Simulation summary

Co9FeO20 (P-1, no. 2) by derived from the RPA on the spins' coupling (on r2SCAN+U's orbitals) => RPA stabilisation of the most favourable antiparallel state with respect to the ferromagnet 71 meV per magnetic atom
LiV4O5F7 (P1, no. 1) by derived from the RPA on the spins' coupling (on r2SCAN+U's orbitals) (remark: too small to rank the orders) => RPA stabilisation of the most favourable antiparallel state with respect to the ferromagnet 1 meV per magnetic atom
NiGaCrO4 (P4122, no. 91) by derived from the RPA on the spins' coupling (on r2SCAN+U's orbitals) => RPA stabilisation of the most favourable antiparallel state with respect to the ferromagnet 8.2 meV per magnetic atom
FeO (C2/c) by derived from the RPA on the spins' coupling (on r2SCAN+U's orbitals) => RPA stabilisation of the most favourable antiparallel state with respect to the ferromagnet 22 meV per magnetic atom
YCrO3 (Pnma) by derived from the RPA on the spins' coupling (on r2SCAN+U's orbitals) => RPA stabilisation of the most favourable antiparallel state with respect to the ferromagnet 28 meV per magnetic atom
Ni(OH)2 (P-3m1) by derived from the RPA on the spins' coupling (on r2SCAN+U's orbitals) (remark: too small to rank the orders) => RPA stabilisation of the most favourable antiparallel state with respect to the ferromagnet 0.9 meV per magnetic atom
Li2Mn3TiO8 (C2/m, no. 12) by derived from the RPA on the spins' coupling (on r2SCAN+U's orbitals) => RPA stabilisation of the most favourable antiparallel state with respect to the ferromagnet 26 meV per magnetic atom
HfVO4 (P2/c, no. 13) by derived from the RPA on the spins' coupling (on r2SCAN+U's orbitals) (remark: too small to rank the orders) => RPA stabilisation of the most favourable antiparallel state with respect to the ferromagnet 0.6 meV per magnetic atom
LiFeGeO4 (R3, no. 146) by derived from the RPA on the spins' coupling (on r2SCAN+U's orbitals) (remark: too small to rank the orders) => RPA stabilisation of the most favourable antiparallel state with respect to the ferromagnet 4 meV per magnetic atom
LuWO4 (P2/c, no. 13) by derived from the RPA on the spins' coupling (on r2SCAN+U's orbitals) => RPA stabilisation of the most favourable antiparallel state with respect to the ferromagnet 5.9 meV per magnetic atom
NH4Fe3(SO4)2(OH)6 (C2, no. 5) by derived from the RPA on the spins' coupling (on r2SCAN+U's orbitals) => RPA stabilisation of the most favourable antiparallel state with respect to the ferromagnet 60 meV per magnetic atom
LaMoO3 (Pnma, no. 62) by derived from the RPA on the spins' coupling (on r2SCAN+U's orbitals) => RPA stabilisation of the most favourable antiparallel state with respect to the ferromagnet 134 meV per magnetic atom